Relaxed structures from a DFT study of an O vacancy near the interface of amorphous ZrO2 on amorphous Al2O3

They can include metastable forms and reference structures, such as a clean host or a free molecule. Learned potentials proposed many of the starting structures, and made any amorphous part.

A reaction's end (Al52H2O157Zr40, charge +2), relaxed in r2SCAN:
251
Lattice="11 0 0 0 11 0 0 0 23.5601" pbc="T T T"
O 0.695 4.475 0.189
Zr 10.979 6.513 0.194
Zr 4.604 2.113 0.388
Zr 1.037 9.453 0.406
Al 3.108 7.074 0.463
O 7.107 7.229 0.452
O 2.296 0.08 0.609
O 9.56 3.092 0.559
O 3.669 5.373 0.729
Zr 8.114 1.744 0.803
O 8.831 10.87 0.92
O 10.052 8.24 1.044
Zr 8.011 8.913 1.023
Zr 4.456 9.95 1.191
O 1.585 7.537 1.411
O 7.388 4.945 1.587
O 4.356 7.723 1.637
O 0.822 1.909 1.651
O 6.359 9.891 1.767
O 4.379 0.953 1.998
O 4.984 3.559 1.986
Zr 5.328 5.698 1.994
O 10.159 5.81 2.112
Zr 0.001 3.761 2.19
O 0.629 9.863 2.369
O 7.001 1.483 2.556
Zr 2.017 0.57 2.784
O 3.233 9.812 2.839
O 1.615 4.327 3.073
Zr 10.604 8.089 3.057
O 8.476 8.992 3.09
Zr 8.303 5.319 3.38
O 6.65 6.678 3.371
O 3.948 6.078 3.515
Zr 2.994 7.89 3.488
Zr 5.194 2.301 3.564
O 9.499 3.594 3.607
Zr 7.341 10.715 3.651
O 1.19 7.126 4.003
O 9.079 0.728 4.125
O 3.285 1.542 4.096
O 6.919 3.867 4.17
O 9.354 6.96 4.372
O 0.951 0.757 4.477
O 5.929 9.431 4.47
O 4.409 3.782 4.716
Zr 2.677 4.869 4.659
Zr 7.433 7.886 4.891
Zr 8.354 2.477 4.995
O 10.812 8.98 4.97
O 6.517 1.317 5.089
O 3.389 8.235 5.415
Zr 10.375 10.857 5.501
O 8.328 9.764 5.575
O 1.752 3.332 5.65
O 7.506 5.928 5.671
Zr 2.357 1.378 5.99
Zr 5.831 4.671 5.975
Zr 10.913 7.135 6.027
O 1.591 5.871 6.138
O 4.177 0.389 6.292
O 9.991 1.943 6.268
O 10.177 5.184 6.293
Zr 4.784 9.422 6.257
O 4.141 5.783 6.47
O 7.667 3.431 6.682
O 6.519 8.267 6.696
O 1.311 10.842 6.759
O 4.845 3.213 7.199
Zr 0.716 4.122 7.229
O 1.079 8.075 7.425
Zr 5.75 1.403 7.489
Zr 8.474 5.252 7.528
O 9.914 10.435 7.539
Zr 2.886 6.909 7.607
O 9.305 7.366 7.611
Zr 7.828 9.673 7.583
O 7.77 0.791 7.682
O 1.553 2.312 7.918
O 6.417 5.282 7.953
O 3.753 8.74 8.042
O 5.83 10.325 7.954
Zr 9.533 1.616 8.258
O 9.975 3.743 8.409
Zr 0.74 9.866 8.435
O 1.537 5.48 8.523
O 3.991 1.012 8.873
Zr 5.066 4.243 9.016
O 6.177 2.448 9.232
O 4.076 6.087 9.412
O 10.972 0.728 9.507
O 8.412 9.337 9.506
O 8.582 5.611 9.552
Zr 4.305 10.07 9.588
Zr 2.246 1.791 9.774
O 3.195 3.656 9.776
O 2.177 10.446 9.825
Zr 9.454 7.473 9.891
O 0.054 8.727 10.028
O 8.917 2.196 10.123
O 5.794 8.531 10.184
O 2.273 7.437 10.322
Zr 2.103 5.373 10.473
O 0.787 3.754 10.617
Zr 9.581 4.086 10.613
O 5.841 10.996 10.689
Zr 5.634 1.935 11.116
O 5.58 4.091 11.061
O 10.637 6.104 11.078
Zr 4.477 7.291 11.068
Zr 7.295 9.657 11.188
Zr 10.165 0.88 11.45
O 3.716 1.591 11.443
Zr 1.552 8.992 11.545
O 3.677 9.15 11.475
O 8.445 7.871 11.581
O 1.276 1.473 11.735
O 8.203 0.389 11.949
O 8.237 4.506 12.147
O 3.249 5.936 12.198
O 6.158 6.597 12.217
O 10.159 2.763 12.263
Al 0.864 3.214 12.338
Al 6.511 4.864 12.281
O 10.919 10.131 12.288
Al 10.759 6.332 12.849
Al 2.719 1.27 12.886
O 6.474 2.169 12.947
O 1.125 7.503 13.02
Al 7.551 7.38 13.099
O 0.659 4.827 13.195
O 6.981 9.132 13.168
O 2.098 10.504 13.378
Al 8.121 1.397 13.523
O 2.227 2.962 13.488
O 9.097 6.372 13.686
Al 2.715 6.651 13.756
O 4.205 0.707 13.871
O 9.815 0.793 13.855
O 6.619 4.665 14.049
Al 0.296 10.716 14.026
Al 8.406 4.607 14.134
O 3.562 8.227 14.123
Al 5.625 1.574 14.392
Al 3.553 10.041 14.375
O 8.665 2.881 14.472
O 7.024 0.506 14.715
O 4.375 5.892 14.681
Al 1.536 4.155 14.779
Al 6.885 9.733 14.823
O 6.746 7.364 14.908
O 0.882 1.252 15.002
Al 10.243 2.179 15.081
Al 4.899 7.549 15.149
O 1.948 5.894 15.211
Al 5.397 4.638 15.298
O 5.197 9.532 15.436
O 10.796 9.718 15.406
O 10.876 3.895 15.525
O 5.238 2.841 15.568
O 8.224 9.213 15.845
O 8.441 5.258 15.963
O 3.039 10.768 15.958
Al 2.245 1.421 16.076
O 2.446 3.26 16.07
Al 8.174 7.341 16.059
O 9.945 7.142 16.351
O 9.681 1.243 16.484
Al 9.358 10.443 16.55
Al 10.293 5.291 16.594
Al 0.043 8.478 16.636
O 4.176 7.417 16.829
H 1.645 8.108 16.84
Al 2.408 6.358 16.903
O 5.846 4.933 17.049
Al 4.47 10.305 17.02
Al 5.534 2.428 17.319
O 5.325 0.741 17.426
O 7.276 2.901 17.53
Al 7.629 4.731 17.482
O 0.764 5.849 17.531
H 2.16 9.954 17.538
O 7.31 7.164 17.645
Al 8.538 1.692 17.707
O 8.034 0.014 17.784
O 2.449 1.607 17.79
Al 2.531 3.461 17.866
O 10.396 9.685 17.853
O 3.201 5.197 17.984
Al 5.547 7.599 17.986
O 9.671 4.497 18.115
O 5.468 9.339 18.187
O 2.777 10.041 18.281
O 4.367 3.148 18.508
Al 4.867 4.945 18.605
Al 6.867 10.252 18.822
O 1.137 3.671 18.985
Al 0.182 5.215 19.155
O 7.657 5.161 19.236
Al 2.508 0.837 19.333
O 9.196 2.055 19.267
O 5.241 6.553 19.332
Al 8.082 7 19.394
Al 10.634 10.437 19.474
O 0.737 0.791 19.638
O 7.707 8.875 19.58
Al 8.847 3.835 19.72
O 9.835 6.89 19.654
Al 2.475 9.363 19.893
O 0.751 9.144 20.021
O 6.622 0.392 20.219
O 1.184 6.257 20.259
O 2.563 2.188 20.424
Al 0.749 2.544 20.353
O 5.296 4.369 20.387
O 3.113 7.949 20.524
O 3.497 10.734 20.488
Al 8.237 1.254 20.636
Al 3.901 3.239 20.621
Al 0.092 7.605 20.641
O 10.337 4.084 20.719
O 9.408 10.795 20.653
O 7.739 3.007 20.857
Al 5.847 5.961 21.078
O 7.281 6.999 21.069
Al 2.715 6.251 21.161
Al 5.129 0.219 21.338
Al 7.274 8.735 21.282
O 4.97 2.145 21.546
O 2.965 4.502 21.474
O 5.619 9.355 21.509
Al 6.362 3.344 21.797
Al 4.237 8.378 21.808
O 4.485 6.674 22.006
O 0.411 2.394 22.14
O 8.393 1.158 22.403
O 0.114 8.038 22.361
O 6.522 4.967 22.462
O 8.331 9.278 22.535
Al 9.391 10.719 22.524
Al 10.323 3.8 22.603
O 1.974 6.337 22.8
O 9.406 5.455 22.912
O 0.097 10.936 22.99
O 4.903 0.191 23.133
Al 2.469 4.495 23.232
O 3.224 8.787 23.218
Al 1.231 1.469 23.477
O 6.509 2.612 23.461
O 2.741 2.714 23.477
Al 7.731 5.658 23.522

A reaction's end (Al52H2O157Zr40, charge +2), relaxed in r2SCAN under constraints:
251
Lattice="11 0 0 0 11 0 0 0 23.5601" pbc="T T T"
O 0.722 4.484 0.225
Zr 10.989 6.512 0.211
Zr 4.649 2.121 0.402
O 7.147 7.247 0.41
Zr 1.042 9.466 0.406
Al 3.125 7.095 0.491
O 2.322 0.081 0.626
O 9.598 3.088 0.586
O 3.694 5.391 0.747
Zr 8.139 1.753 0.8
O 8.838 10.876 0.884
Zr 8.034 8.927 0.998
O 10.057 8.236 1.057
Zr 4.471 9.956 1.209
O 1.601 7.551 1.45
O 7.402 4.961 1.581
O 0.86 1.915 1.666
O 4.373 7.731 1.666
O 6.378 9.886 1.777
O 4.394 0.956 2.018
O 5.009 3.561 1.998
Zr 5.333 5.69 2.019
O 10.173 5.807 2.124
Zr 0.028 3.758 2.206
O 0.632 9.873 2.381
O 7.019 1.479 2.555
Zr 2.034 0.568 2.8
O 3.247 9.813 2.864
O 1.637 4.328 3.095
Zr 10.61 8.104 3.064
O 8.489 8.996 3.086
Zr 8.323 5.318 3.371
O 6.666 6.674 3.376
O 3.954 6.081 3.536
Zr 2.988 7.887 3.492
Zr 5.206 2.29 3.573
O 9.515 3.592 3.617
Zr 7.345 10.703 3.65
O 1.182 7.126 4.029
O 9.085 0.72 4.133
O 3.295 1.541 4.117
O 6.937 3.866 4.168
O 9.357 6.958 4.379
O 0.961 0.751 4.497
O 5.933 9.422 4.478
O 4.43 3.783 4.712
Zr 2.695 4.861 4.682
Zr 7.438 7.878 4.896
Zr 8.364 2.473 4.994
O 10.812 8.977 4.987
O 6.52 1.312 5.093
O 3.387 8.211 5.43
Zr 10.378 10.85 5.511
O 8.329 9.753 5.585
O 1.773 3.321 5.674
O 7.506 5.926 5.688
Zr 2.362 1.361 6.006
Zr 5.847 4.656 5.975
Zr 10.917 7.116 6.021
O 1.587 5.852 6.15
O 4.181 0.363 6.295
O 9.986 1.935 6.281
O 10.168 5.167 6.302
Zr 4.784 9.398 6.261
O 4.133 5.75 6.493
O 7.656 3.422 6.679
O 6.52 8.252 6.703
O 1.314 10.824 6.778
O 4.837 3.182 7.183
Zr 0.703 4.105 7.233
O 1.071 8.054 7.431
Zr 5.753 1.381 7.481
Zr 8.466 5.241 7.542
Zr 2.877 6.889 7.615
O 9.297 7.343 7.636
Zr 7.826 9.654 7.593
O 9.913 10.418 7.551
O 7.772 0.774 7.695
O 1.508 2.286 7.925
O 6.408 5.26 7.963
O 5.827 10.307 7.963
O 3.746 8.718 8.052
Zr 9.539 1.588 8.272
O 9.96 3.721 8.426
Zr 0.735 9.837 8.442
O 1.498 5.472 8.536
O 3.975 0.993 8.871
Zr 5.031 4.219 8.992
O 6.163 2.433 9.226
O 4.048 6.066 9.409
O 10.968 0.692 9.529
O 8.397 9.302 9.52
O 8.571 5.581 9.571
Zr 4.294 10.053 9.588
O 3.157 3.641 9.743
Zr 2.216 1.762 9.774
O 2.169 10.419 9.835
Zr 9.447 7.446 9.9
O 0.043 8.702 10.044
O 8.918 2.155 10.14
O 5.774 8.503 10.188
O 2.257 7.411 10.342
Zr 2.079 5.341 10.476
O 0.774 3.709 10.632
Zr 9.565 4.043 10.613
O 5.827 10.971 10.699
O 5.518 4.07 11.044
Zr 5.597 1.912 11.098
O 10.627 6.059 11.087
Zr 4.445 7.27 11.064
Zr 7.273 9.618 11.198
O 3.672 1.604 11.418
Zr 10.17 0.823 11.477
O 3.664 9.13 11.483
O 8.439 7.835 11.602
Zr 1.543 8.968 11.561
O 1.258 1.426 11.745
O 8.205 0.333 11.951
O 8.178 4.45 12.133
Al 6.454 4.842 12.248
O 3.228 5.919 12.215
O 6.132 6.576 12.217
O 10.149 2.721 12.293
O 10.915 10.075 12.329
Al 0.856 3.168 12.35
Al 2.708 1.218 12.876
O 6.48 2.136 12.91
Al 10.739 6.291 12.853
O 1.094 7.471 13.033
Al 7.531 7.345 13.104
O 0.68 4.803 13.2
O 6.965 9.102 13.186
O 2.087 10.476 13.422
Al 8.107 1.339 13.511
O 2.212 2.909 13.507
O 4.258 0.64 13.735
O 9.073 6.281 13.691
Al 2.667 6.645 13.763
O 9.791 0.706 13.877
O 6.53 4.601 14.015
Al 8.322 4.519 14.061
O 3.512 8.218 14.146
Al 0.281 10.616 14.101
Al 5.604 1.551 14.342
Al 3.59 10.05 14.389
O 8.645 2.822 14.453
O 6.996 0.505 14.72
O 4.309 5.897 14.711
Al 1.52 4.151 14.775
Al 6.853 9.748 14.83
O 6.735 7.294 14.893
O 0.844 1.211 15.028
Al 10.219 2.108 15.062
Al 4.9 7.571 15.123
Al 5.305 4.59 15.262
O 1.893 5.91 15.268
O 5.184 9.488 15.43
O 5.174 2.781 15.55
O 10.842 3.876 15.496
O 10.819 9.577 15.503
O 8.206 9.201 15.829
O 8.335 5.109 15.938
O 3.143 10.92 15.908
Al 8.128 7.388 16.049
Al 2.208 1.445 16.084
O 2.423 3.293 16.062
O 9.877 7.04 16.332
Al 10.066 5.213 16.42
O 9.665 1.189 16.473
H 1.845 8.778 16.529
Al 9.396 10.364 16.584
O 4.171 7.442 16.82
Al 2.616 6.441 16.856
Al 0.06 8.292 16.86
O 5.734 4.956 17.002
H 1.947 9.284 17.105
Al 4.305 10.355 17.186
Al 5.489 2.37 17.306
O 7.221 2.889 17.447
Al 7.438 4.712 17.413
O 5.362 0.693 17.563
Al 8.473 1.656 17.643
O 1.059 6.906 17.647
O 7.279 7.158 17.615
O 2.402 1.667 17.786
O 8.021 10.98 17.768
Al 2.546 3.468 17.87
O 3.167 5.21 17.946
O 10.364 9.608 17.931
Al 5.542 7.618 17.999
O 10.01 4.741 18.092
O 5.415 9.327 18.216
O 2.813 10.173 18.314
O 4.368 3.165 18.454
Al 4.813 4.939 18.602
Al 6.795 10.303 18.801
O 1.218 3.901 18.991
Al 0.338 5.543 19.008
O 7.795 5.147 19.092
O 9.156 2.123 19.16
Al 2.477 0.821 19.302
O 5.236 6.533 19.308
Al 8.126 7.037 19.341
O 7.668 8.896 19.539
Al 10.675 10.495 19.481
O 0.695 0.913 19.614
O 9.887 7.011 19.639
Al 8.945 3.865 19.691
Al 2.55 9.389 19.827
O 0.811 9.242 20.08
O 6.624 0.422 20.234
O 2.58 2.239 20.343
Al 0.78 2.676 20.346
O 5.292 4.38 20.364
O 1.182 6.329 20.352
O 3.139 7.965 20.511
Al 8.246 1.303 20.6
O 3.489 10.759 20.609
O 9.413 10.85 20.626
Al 3.902 3.258 20.679
Al 0.123 7.717 20.683
O 7.751 3.058 20.805
O 10.35 3.98 20.78
O 7.3 6.982 20.996
Al 5.837 5.979 21.076
Al 2.735 6.291 21.206
Al 7.289 8.734 21.25
Al 5.131 0.229 21.358
O 2.976 4.531 21.508
O 5.646 9.361 21.526
O 4.982 2.175 21.586
Al 6.4 3.353 21.795
Al 4.232 8.427 21.807
O 4.496 6.71 22.009
O 0.517 2.415 22.169
O 8.436 1.22 22.38
O 6.53 4.986 22.446
O 0.144 8.081 22.408
O 8.364 9.289 22.495
Al 9.405 10.754 22.492
Al 10.364 3.769 22.625
O 1.989 6.357 22.841
O 9.431 5.45 22.921
O 0.109 10.954 23
O 4.957 0.201 23.164
O 3.239 8.797 23.243
Al 2.49 4.506 23.265
Al 1.28 1.472 23.49
O 6.551 2.643 23.467
O 2.795 2.732 23.508
Al 7.748 5.662 23.513

A reaction's end (Al52H2O157Zr40, charge +2), relaxed in r2SCAN:
251
Lattice="11 0 0 0 11 0 0 0 23.5601" pbc="T T T"
O 0.696 4.476 0.212
Zr 0.012 6.518 0.219
Al 3.198 7.071 0.347
Zr 4.602 2.195 0.441
Zr 1.085 9.445 0.4
O 7.109 7.193 0.53
O 2.316 0.1 0.62
O 9.556 3.094 0.604
O 3.724 5.35 0.653
Zr 8.091 1.763 0.796
O 8.812 10.873 0.895
O 10.065 8.241 1.045
Zr 8.014 8.903 1.001
Zr 4.482 9.959 1.18
O 1.627 7.505 1.397
O 7.411 4.913 1.597
O 4.391 7.714 1.588
O 0.832 1.901 1.672
O 6.376 9.874 1.79
O 4.353 0.994 2.03
O 5.011 3.582 2.02
Zr 5.359 5.734 1.966
O 10.17 5.807 2.123
Zr 0.025 3.753 2.213
O 0.687 9.831 2.384
O 7.004 1.474 2.555
Zr 2.065 0.57 2.789
O 3.286 9.812 2.828
O 1.644 4.318 3.079
Zr 10.602 8.091 3.055
O 8.497 8.982 3.078
Zr 8.319 5.301 3.385
O 6.658 6.653 3.39
Zr 2.971 7.875 3.414
O 3.945 6.083 3.472
Zr 5.213 2.301 3.586
O 9.527 3.592 3.635
Zr 7.359 10.699 3.642
O 1.18 7.098 4.003
O 9.096 0.717 4.129
O 3.306 1.556 4.126
O 6.949 3.847 4.19
O 9.364 6.954 4.38
O 0.984 0.747 4.484
O 5.962 9.424 4.472
O 4.434 3.801 4.72
Zr 2.706 4.88 4.657
Zr 7.451 7.871 4.892
Zr 8.378 2.465 5.004
O 10.835 8.973 4.971
O 6.532 1.308 5.101
O 3.393 8.245 5.346
Zr 10.407 10.848 5.494
O 1.782 3.332 5.648
O 8.355 9.741 5.571
O 7.529 5.911 5.686
Zr 2.383 1.372 5.998
Zr 5.851 4.671 5.984
Zr 10.947 7.119 6.004
O 1.62 5.861 6.152
Zr 4.785 9.39 6.227
O 4.204 0.361 6.276
O 10.028 1.936 6.267
O 10.201 5.176 6.294
O 4.168 5.796 6.47
O 7.697 3.409 6.697
O 6.532 8.246 6.69
O 1.349 10.823 6.764
O 4.862 3.189 7.192
Zr 0.736 4.106 7.219
O 1.09 8.052 7.434
Zr 5.775 1.372 7.455
Zr 8.496 5.227 7.526
O 9.947 10.423 7.53
Zr 2.896 6.884 7.634
O 9.317 7.355 7.612
Zr 7.849 9.648 7.568
O 7.795 0.768 7.66
O 1.582 2.3 7.908
O 5.853 10.304 7.949
O 6.435 5.254 7.969
O 3.771 8.716 8.029
Zr 9.553 1.593 8.246
O 10.002 3.718 8.405
Zr 0.772 9.85 8.427
O 1.547 5.455 8.536
O 4.006 0.979 8.84
Zr 5.082 4.201 9.013
O 6.196 2.409 9.223
O 4.097 6.049 9.404
O 0.007 0.711 9.498
O 8.622 5.579 9.548
O 8.471 9.332 9.487
Zr 4.34 10.049 9.571
Zr 2.281 1.771 9.754
O 3.202 3.645 9.781
Zr 9.516 7.446 9.843
O 2.217 10.415 9.831
O 0.094 8.725 10.043
O 8.936 2.174 10.109
O 5.835 8.502 10.165
O 2.31 7.419 10.287
Zr 2.106 5.357 10.483
O 0.802 3.711 10.603
Zr 9.606 4.051 10.596
O 5.871 10.956 10.695
O 10.708 6.072 11.037
Zr 4.518 7.253 11.039
Zr 5.696 1.9 11.111
O 5.596 4.065 11.059
Zr 7.346 9.621 11.152
Zr 10.211 0.83 11.432
O 3.764 1.58 11.399
O 8.489 7.803 11.513
Zr 1.604 8.973 11.537
O 3.723 9.102 11.492
O 1.325 1.437 11.719
O 8.248 0.376 11.927
O 8.251 4.484 12.149
O 3.279 5.962 12.221
O 6.193 6.584 12.22
O 10.181 2.706 12.255
Al 0.889 3.154 12.312
Al 6.521 4.841 12.278
O 10.994 10.123 12.315
Al 2.789 1.244 12.849
Al 10.801 6.308 12.809
O 6.544 2.18 12.933
O 1.15 7.487 12.989
O 0.681 4.785 13.144
Al 7.644 7.345 13.059
O 7.183 9.115 13.135
O 2.178 10.532 13.446
Al 8.182 1.405 13.489
O 2.255 2.929 13.479
O 9.163 6.331 13.656
O 4.288 0.752 13.816
Al 2.747 6.697 13.778
O 9.841 0.76 13.881
Al 0.362 10.725 14.045
O 6.605 4.624 14.054
Al 8.41 4.589 14.109
O 3.497 8.241 14.277
Al 5.693 1.602 14.385
Al 3.691 10.083 14.433
O 8.702 2.877 14.463
O 7.097 0.544 14.718
Al 1.519 4.18 14.704
O 4.387 5.949 14.728
Al 6.98 9.775 14.749
O 6.878 7.285 14.835
O 0.898 1.294 15
Al 5.068 7.614 15.043
Al 10.256 2.16 15.087
O 1.869 5.927 15.164
O 5.311 9.492 15.154
Al 5.378 4.646 15.303
O 10.855 9.747 15.443
O 10.894 3.88 15.518
O 5.235 2.819 15.604
Al 2.316 1.588 15.938
O 8.454 5.239 15.943
O 8.245 9.203 15.853
O 2.516 3.438 16.008
Al 8.251 7.323 16.016
O 3.216 10.98 15.975
O 10.019 7.13 16.3
O 9.698 1.251 16.514
Al 10.228 5.226 16.577
Al 9.326 10.461 16.567
Al 0.033 8.517 16.662
Al 2.103 6.293 16.866
O 4.753 7.48 16.855
H 1.692 8.017 16.935
H 4.121 8.182 17.036
O 5.812 4.866 17.087
Al 5.54 2.64 17.395
O 7.304 2.967 17.532
Al 7.628 4.811 17.51
Al 4.121 10.743 17.463
O 0.637 5.736 17.563
Al 8.523 1.725 17.695
O 2.383 1.789 17.655
O 7.488 7.043 17.653
O 7.959 0.061 17.754
O 5.358 0.94 17.807
Al 2.512 3.618 17.827
O 3.171 5.41 17.922
O 10.313 9.66 17.876
O 9.602 4.474 18.135
O 5.231 9.537 18.139
Al 5.96 7.918 18.255
O 4.25 3.319 18.544
O 2.719 10.406 18.547
Al 4.823 5.149 18.622
Al 6.586 10.576 18.72
Al 2.124 0.968 19.101
O 1.188 3.724 19.054
Al 0.105 5.195 19.224
O 9.088 2.03 19.294
O 7.628 5.124 19.302
O 5.342 6.698 19.36
O 7.233 8.87 19.394
Al 8.102 6.871 19.457
Al 10.527 10.448 19.478
O 0.465 0.94 19.588
Al 8.774 3.779 19.742
O 9.825 6.95 19.679
Al 2.443 9.466 19.98
O 0.701 9.235 20.063
O 6.557 0.409 20.315
O 1.119 6.26 20.269
O 2.537 2.039 20.392
Al 0.72 2.622 20.431
O 5.212 4.493 20.409
O 3.03 7.931 20.416
Al 3.842 3.226 20.548
O 9.255 10.696 20.627
Al 8.169 1.248 20.67
O 10.302 4.053 20.712
Al 0.101 7.657 20.664
O 7.655 3.005 20.883
O 3.574 10.361 21.016
Al 5.798 6.089 21.145
Al 2.68 6.282 21.138
O 7.327 7.058 21.086
Al 7.267 8.818 21.218
O 2.879 4.485 21.41
Al 5.13 0.21 21.492
O 4.911 2.2 21.556
Al 4.112 8.627 21.711
Al 6.28 3.423 21.794
O 5.701 9.353 21.761
O 4.403 6.841 22.018
O 0.409 2.423 22.185
O 8.478 1.198 22.401
O 0.152 8.05 22.383
O 6.483 5.045 22.478
O 8.371 9.239 22.512
Al 9.396 10.707 22.55
Al 10.306 3.806 22.66
O 1.964 6.317 22.785
O 9.412 5.449 22.916
O 0.118 10.931 22.971
Al 2.461 4.497 23.203
O 5.02 0.298 23.26
O 3.159 8.818 23.25
O 6.514 2.67 23.447
Al 1.245 1.467 23.497
O 2.729 2.724 23.478
Al 7.744 5.65 23.542
